Calculated properties

crystal & symmetry & case & functional & remark & surface energy [J/m²] & experimental value \\
\hline
TaNbMoMn intermetallic & P4mm & (110) slab, 6.6 Å thick layer & PBEsol+SOC & doubtful: it includes the strain energy of another functional's geometry & 3.0 & - \\
Sc6IrSb2 & P-62m & (10-10) surface, 19.8 Å film & HSE12 & doubtful: it includes the strain energy of another functional's geometry & 0.9 & - \\
osmium bismuth selenide (OsBiSe) & P2$_1$/c & (010) slab, 12.8 Å thick layer & GGA-PBEsol & - & 1.1 & - \\
RbO4I & I41/a & (001) surface, 9.7 Å film & GGA-PBEsol & - & 0.1 & - \\
vanadium cobalt nickel silicide (VCoNi$_2$Si$_5$) & Imm2 & (100) slab, 7.6 Å thick layer & vdW-DF3-opt2 & doubtful: it includes the strain energy of another functional's geometry & 1.8 & - \\
(010) alpha-RuP$_4$ surface & - & 4.7 Å thick layer & r²SCAN & - & 1.5 & - \\
copper phosphide (Cu$_8$P) & I4/mmm & (100) slab, 15.1 Å thick layer & GGA-PBEsol & - & 1.7 & - \\
(010) Al$_4$GaP$_2$Sb$_3$ surface & Cm & 8.3 Å thick layer & r²SCAN & - & 0.7 & - \\
Sr$_3$Cu$_2$Ga$_7$ intermetallic & C2/m & (100) slab, 9.1 Å thick layer & BEEF-vdW & doubtful: it includes the strain energy of another functional's geometry & 0.7 & - \\
cadmium cobalt fluoride (CdCo$_2$F$_6$) & P$\bar{3}$1m & (11$\bar{2}$0) slab, 10.3 Å thick layer & HSE & - & 0.5 & - \\
Pt$_2$AuZn$_3$ intermetallic & P4/mmm & (110) slab, 8.0 Å thick layer & GGA-PBEsol & - & 1.6 & - \\
In & P63/m & (10-11) surface, 8.2 Å film & BEEF-vdW & doubtful: it includes the strain energy of another functional's geometry & 0.3 & In (I4/mmm): mean surface energy 0.63 J/m² (generally measured just below the melting point) \\
(10$\bar{1}$0) hexagonal Laves phase Ir$_2$Mg surface & - & 8.9 Å thick layer & HSE & doubtful: it includes the strain energy of another functional's geometry & 1.9 & - \\
Y$_3$NiIn$_2$Ga$_3$ intermetallic & P$\bar{6}$2m & (10$\bar{1}$0) slab, 18.4 Å thick layer & GGA-PBEsol & - & 1.0 & - \\
La$_6$Ag$_5$Al intermetallic & Cmmm & (010) slab, 8.0 Å thick layer & GGA-PBEsol & - & 0.8 & - \\
Sc2Te3 & P21/m & (010) surface, 8.1 Å film & WC & doubtful: it includes the strain energy of another functional's geometry & 0.6 & - \\
(100) AlB$_2$As$_3$ surface & I$\bar{4}$m2 & 3.5 Å thick layer & rSCAN & doubtful: it includes the strain energy of another functional's geometry & 0.7 & - \\
CrNi4 & I4/m & (001) surface, 3.4 Å film & r2SCAN+SOC & - & 2.2 & - \\
Rh$_2$AgSn$_4$ intermetallic & R$\bar{3}$m & (10$\bar{1}$1) slab, 10.9 Å thick layer & TM & doubtful: it includes the strain energy of another functional's geometry & 1.1 & - \\
Ba2MgSn6 & P-3m1 & (10-10) surface, 12.0 Å film & HISS & doubtful: it includes the strain energy of another functional's geometry & 0.4 & - \\
hafnium zirconium titanium nitride (Hf$_2$ZrTiN$_4$) & R$\bar{3}$m & (11$\bar{2}$0) slab, 6.3 Å thick layer & PET-MAD-S 1.6 (machine-learned potential) & - & 2.8 & - \\
vanadium hafnium tantalum oxide (VHfTaO$_6$) & P4$_2$nm & (100) slab, 7.1 Å thick layer & r²SCAN & - & 1.4 & - \\
Ta2W2Mo & R-3m & (10-11) surface, 11.3 Å film & OFR2 & doubtful: it includes the strain energy of another functional's geometry & 3.7 & - \\
Ta$_2$Ni$_3$ intermetallic & P4/nmm & (110) slab, 6.6 Å thick layer & r²SCAN & - & 2.4 & - \\
(100) Ni$_2$YLa$_2$B$_2$N$_3$ surface & I4/mmm & 3.6 Å thick layer & vdW-DF2 & doubtful: it includes the strain energy of another functional's geometry & 1.2 & - \\
Be$_2$Hf intermetallic & P6/mmm & (11$\bar{2}$0) slab, 5.7 Å thick layer & GGA-PBEsol & - & 2.7 & - \\
BaNi$_3$Ga$_2$ intermetallic & P$\bar{1}$ & (100) slab, 8.2 Å thick layer & vdW-DF & doubtful: it includes the strain energy of another functional's geometry & 1.1 & - \\
Pt$_4$Au$_5$ intermetallic & I4/mmm & (110) slab, 12.1 Å thick layer & EAM (force field) & - & 1.3 & - \\
titanium silicide (Ti$_8$Si) & I4/mmm & (100) slab, 17.2 Å thick layer & r²SCAN & - & 2.1 & - \\
InAl4As2Sb3 & Cm & (010) surface, 8.5 Å film & HSE & - & 0.6 & - \\
Co$_3$Pt$_4$Ni$_2$ intermetallic & C2/m & (100) slab, 7.8 Å thick layer & HSE & doubtful: it includes the strain energy of another functional's geometry & 1.8 & - \\
NaLiTe & Pnma & (010) surface, 4.6 Å film & r²SCAN & - & 0.4 & - \\